Calculated properties

crystal, space group, system, functional, surface energy [J/m2]
ZrTi3Mn6Si2, P3m1, (01-12) surface, DFT-r2SCAN, 2.13
Cu1 Hg2 Pd2 Pt1, #156, (11-20) facet, DFT-r2SCAN, 1.05
Ga1 Ti1 V1, #194, (0001) facet, DFT-PBEsol, 2.36
BeScON, Pca21, (110) surface, DFT-r2SCAN, 1.46
Co4 Pd1, #15, (20-1) facet, r²SCAN+rVV10, 2.25
Cu2 O15 V6, #12, (201) facet, DFT-r2SCAN, 0.40
InSn3Sb, C2/m, (312) surface, r²SCAN+rVV10, 0.71
Au2 Ga3 Zn1, #129, (201) facet, DFT-r2SCAN, 0.80
Al1 Cu3 Ga4 N4 V12, #146, (01-12) facet, DFT-PBEsol, 2.64
Ag1 As1 Hg1 K2 Se1, #164, (11-20) facet, r²SCAN+rVV10, 0.54
Co1 Cu1 Ge2 Pd2, #31, "(001) facet, non-spin-polarized", DFT-r2SCAN, 1.43
Ga1 Ge1 Li1 N4 Si1, #82, (100) facet, DFT-r2SCAN, 2.90
Be1 Ca1 Mn1 P2, #164, (0001) facet, DFT-r2SCAN, 0.76
Hf1 Mn3 Nb1 Zn1, #186, (10-11) facet, DFT-r2SCAN, 2.21
As1 Au1 Se1 Th3, #44, (001) facet, r²SCAN+rVV10, 1.36
Co1 Ge4 Mn9, #23, (112) facet, DFT-r2SCAN, 1.34
Ca2 O8 Tc3, #12, (110) facet, DFT-r2SCAN, 1.21
Al1 Mn3 Ti2, #194, (11-20) facet, DFT-r2SCAN, 2.05
Au2 Pd1 V3, #59, (310) facet, DFT-r2SCAN, 1.45
Mg1 S4 Sb2, #62, (001) facet, r²SCAN+rVV10, 0.39
Co2AlGe, P-6m2, (10-12) surface, DFT-r2SCAN, 1.54
S9 Sc4 Zr5, #187, (20-23) facet, r²SCAN+rVV10, 1.60
Br4 Cd1 Cu1 F24 Nb4, #2, (01-1) facet, r²SCAN+rVV10, 0.16
trisodium vanadate, #186, (21-30) facet, DFT-r2SCAN, 0.41